First-principles data

r2SCAN meta-GGA run on hR24-tungsten triboride finished: percent change of axes for 1 percent of volume (a) = 0.30, percent change of axes for 1 percent of volume (c) = 0.41
r2SCAN meta-GGA run on IrBaO4 (P-1) finished: percent change of axes for 1 percent of volume (a) = 0.36, percent change of axes for 1 percent of volume (b) = 0.15, percent change of axes for 1 percent of volume (c) = 0.45
r2SCAN meta-GGA run on AlMgY (P-62m) finished: percent change of axes for 1 percent of volume (a) = 0.35, percent change of axes for 1 percent of volume (c) = 0.31
r2SCAN+rVV10 run on CuC2O2N2H10Cl2 (P-1) finished: percent change of axes for 1 percent of volume (a) = 0.35, percent change of axes for 1 percent of volume (b) = 0.31, percent change of axes for 1 percent of volume (c) = 0.32